Calculations on an extra H atom in amorphous Cu60Zr40 (in one cell, at the highest saddle of the easiest endless path, with nearby atoms Cu 1.70, Zr 2.01, Zr 2.06 Å away) with r2SCAN (remark: a learned potential made the glass) yield an imaginary vibrational wavenumber of the hydrogen atom in a frozen host matrix, lowest of three modes of 658 cm^-1, a ν2 of H (fixed host, ν1 ≤ ν2 ≤ ν3) of 925 cm^-1 and a frequency of the highest of three localized H vibrations with the host held fixed of 1534 cm^-1.